Computed values

Formula & Symmetry & Method & Remark & Result \\
\hline
CaMgIn & P-62m & r2SCAN & - & nearest neighbours (Mg–In) 3.02 Å; nearest neighbours (Ca–In) 3.26 Å \\
LaZnInSe3 & Cmcm & HSE06 & - & theoretical band gap 2.07 eV \\
Ni$_{3}$Rh$_{2}$Ir$_{2}$ & C2/m & r2SCAN & - & field gradient Vzz (Rh) -1.42 ×10²¹ V/m²; field gradient's asymmetry (Rh) 0.48 \\
ScZr$_{3}$Sn$_{2}$ & P$\bar{4}$m2 & r2SCAN & metallic, and in good metals electrons carry most of the heat & electronic thermal conductivity by Wiedemann Franz at 300 K 10 W/(m K); bulk over shear modulus 2.26; longitudinal sound speed 4.85 km/s; transverse sound speed 2.56 km/s; mean sound speed 2.86 km/s; Debye temperature 299 K; minimum lattice thermal conductivity 0.68 W/(m K) \\